Simulation summary

With DFT-PBEsol, we obtain for ordered NbAs0.5P0.5 in Imm2, No. 44 (-1.5% uniaxial deformation along [010]) an elastic strain energy of 2.529 meV per atom and an axial stress under uniaxial loading (tensile positive) of -3.087 GPa.

Calculations on fcc YH3 (+2.4% biaxial (001) strain at constant perpendicular cell length) with DFT (r2SCAN) yield an elastic strain energy of 5.797 meV per atom and a mean biaxial stress (tension positive) of 4.338 GPa.

With MACE-MPA-0 (machine-learned potential), we obtain for rock-salt YSe in Fm-3m (-3% biaxial strain in the (001) plane) an elastic strain energy of 30.77 meV per atom and a mean biaxial stress (tension positive) of -7.410 GPa.

With SevenNet-l3i5 (machine-learned potential), we obtain for AlGa2ScO6 in R3, No. 146 (shear strain of +4.5% between the [0001] and [11-20] directions) an elastic strain energy of 4.894 meV per atom and a stress in shear of 3.397 GPa.

Calculations on BaFCl in P4/nmm, No. 129 (+1.5% biaxial strain parallel to (001)) with MACE-MPA-0+D3(BJ) (machine-learned potential) yield an elastic strain energy of 1.870 meV per atom and a mean biaxial stress (tension positive) of 0.820 GPa.

With PW91, we obtain for ordered In0.25Ga0.75As0.5Sb0.5 in P3m1, No. 156 (+2.4% biaxial (0001) strain at constant perpendicular cell length) an elastic strain energy of 11.02 meV per atom and a mean biaxial stress (tension positive) of 2.460 GPa.

With MS2, we obtain for SiGe in P-6m2 (-1.5% biaxial strain in the (10-10) plane) an elastic strain energy of 6.339 meV per atom and a mean biaxial stress (tension positive) of -3.243 GPa.

Calculations on ordered Hf0.25Ti0.75Si in Pm, No. 6 (shear strain of +2.25% between the [100] and [010] directions) with MACE-MPA-0 (machine-learned potential) yield an elastic strain energy of 3.452 meV per atom and a stress in shear of 3.195 GPa.